* ordered Si1.5Ge1.5N4 (space group Pm, monoclinic), C at the N position (C_{N}) (site 5 of 8), 6.25% C-doped: PBE a 7.909 Å, cell parameter along the b axis 3.033 Å, unit-cell parameter c 7.903 Å, ⟨d⟩ from the doped site to its 3 NNs 1.840 Å, ΔV/V (per-atom volumes) 1.361 %
* Bi4PO4Cl (space group C2/m): PBE a 12.60 Å, cell parameter along the b axis 3.880 Å, unit-cell parameter c 8.140 Å, density 8.241 g/cm^3, ⟨d_NN⟩ 2.399 Å, β (conventional cell) 102.0 degrees